First-principles data

When diffusion of the pair of substitutional Zr and a vacancy on Si sites in bulk C11b WSi2 is calculated with GGA-PBEsol (remark: not checked against measurements), the barrier to migration is 1.73 eV. When a free-standing 2.97 nm thick (111) film of TaC (space group Fm-3m, cubic) (23 atomic planes, both outermost planes Ta, [1-21] transport at 300 K) is calculated with RPBE on rescaled r2SCAN geometries (remark: not checked against measurements), the width-normalised ballistic conductance for a chemical potential shift of -0.2 eV is 23.1 G₀/nm, the width-normalised ballistic conductance for a chemical potential shift of -0.1 eV is 22.3 G₀/nm, the width-normalised ballistic conductance for a chemical potential shift of +0.1 eV is 20.1 G₀/nm and the width-normalised ballistic conductance for a chemical potential shift of +0.2 eV is 23.2 G₀/nm. We ran DLPNO-CCSD(T)/CBS//B3LYP-D4 plus ωB97M-V/SMD solvation on the aqueous cleavage of the In-As bond of In(OH)2(H2O)-AsH2 (a cluster model of InAs) by OH⁻ (1 further explicit water, etchant at 1 mol/L, hydrolysis) (remark: this method missed its lab check; the metal has fewer neighbors than in many solids, so may react far more easily than its film; the metal may hold too few waters; with so few waters the barrier may be far off; ωB97M-V's barriers on metals are below measured ones) and found that its Δ‡G at 25 °C (greatest increase from the reactants or any preceding local minimum) is 108.0 kJ/mol and its log10 of the Eyring rate constant per bond (s⁻¹) at 25 °C and 1 M etchant is -6.1. When an O vacancy with added N near the interface of amorphous HfO2 on amorphous In3GaZn2O8 (0.5 Å into the amorphous In3GaZn2O8 from interface 1) is calculated with HISS (remark: one site in one model; a metastable level in HSE06; the glass itself may hold the carrier; the passivant doesn't stay bonded at the defect; includes a wider rearrangement of the stack; its depth differs with its charge; the same calculation in HSE06 missed its lab check), the thermodynamic transition level ε(+5/+4) relative to the valence band maximum of amorphous In3GaZn2O8 is 2.43 eV. We ran r²SCAN on 4H-SiC (space group P6₃mc) in which Mg replaces 6.25% of the C atoms (3.0×10²¹ cm⁻³) (periodic array of neutral dopants, site beside 4 Si (quasi-cubic), at the undoped r2SCAN lattice, site symmetry 1, no spin-orbit coupling) (remark: not checked against measurements; the structure may be peculiar to so small a cell; another form is close in energy, and other methods may prefer it) and found that its doping-induced shift of the lowest VBM-derived level is -0.227 eV, its lowest-sublevel spectral weight of the split valence band edge E_v is 39 %, its E_v(doped) − E_v(undoped) for the second-lowest sublevel of the split edge is -0.171 eV and its share of the valence-band-edge spectral weight in the second-lowest split level is 32 %. When Si-N bond breaking by F⁻(aq) in SiCN modeled as a SiF3-N(CH3)SiH3 cluster (3 additional explicit water molecules, 1 M etchant, associative mechanism) is calculated with ωB97M-V/SMD//B3LYP-D4 (remark: this method missed its lab check), the electronic energy of the fourth transition structure (breaking of the Si–N bond) measured from the reactants at infinite separation is -114.8 kJ/mol and the ΔE_elec of the product complex vs. separated reactants is -130.9 kJ/mol. We ran DD-r2SCAN on C_Al-Ga_Al in alpha-Al2O3 (lowest-energy configuration for each charge state) (remark: the supercell may bias an open shell's anisotropy; not checked against measurements) and found that its P_min (q = +2, E_F at VBM), lowest principal value of the elastic dipole tensor P_ij (P > 0 for expansion) is 0.1 eV, its intermediate principal component of the defect elastic dipole in charge state +2, Fermi energy at the valence-band maximum, positive for a defect that expands the host is 1.7 eV and its maximum eigenvalue of the elastic dipole tensor P_ij for q = +2 and E_F = E_VBM (positive = expansive) is 27.9 eV. When a Zn atom (neighbours O at 1.97, 2.04, 2.06 and 2.37 Å; H at 1.78 Å; nearest metal Zn at 2.98 Å; 1.78 Å from the defect) at an O vacancy holding two H (charge +2; as one H on metal and a hydroxyl; the missing O was bonded to 2 In and 2 Zn; nearest metals In at 1.9 Å, Zn at 2.1 Å, Zn at 2.2 Å, Ga at 3.1 Å and In at 3.2 Å) in amorphous In-Ga-Zn oxide (In:Ga:Zn = 1:1:4) is calculated with HSE06 ΔSCF on r2SCAN geometries (remark: not checked against measurements; a learned potential made the glass; without the cell's charged background, about 0.2 eV higher per unit of positive charge), the Zn 2p core-level shift (CLS) from the mean Zn binding energy in the pristine film is 0.58 eV.